Simulation summary

Within r2SCAN+rVV10//rev-vdW-DF2, the elementary step CH$_{2}$C(C)CH$_{2}$* + O* → CH$_{2}$C(C)CH* + OH* on Ru(10$\bar{1}$1) (remark: the same calculation in rev-vdW-DF2 missed its lab check) is found to have an energy barrier measured from the isolated adsorbed reactants of 1.66 eV.